Calculated properties

MACE-MPA-0 (machine-learned potential) run on CaPtGeH (P4/nmm) finished: bulk modulus = 63 GPa
rVV10 run on ordered CdBr0.75Cl1.25 (Pm) finished: bulk modulus = 23 GPa
r2SCAN run on zinc blende gallium nitride, under 6 GPa finished: bulk modulus = 222 GPa; vs observed: GaN (wurtzite, P63mc) at ambient pressure: bulk modulus 195 GPa
PBEsol run on MgLuCuP2 (P3m1) finished: bulk modulus = 71 GPa
MACE-MPA-0 (machine-learned potential) run on Sn2Si7C (R3m) finished: bulk modulus = 71 GPa
MACE-MPA-0 (machine-learned potential) run on HfZrPtN (P-6m2) finished: bulk modulus = 158 GPa
PBEsol run on Zr4V2CN5 (P3m1) finished: bulk modulus = 266 GPa
PET-OMAD-S (machine-learned potential) run on ordered CuS0.5Te0.5 (R3m) finished: bulk modulus = 75 GPa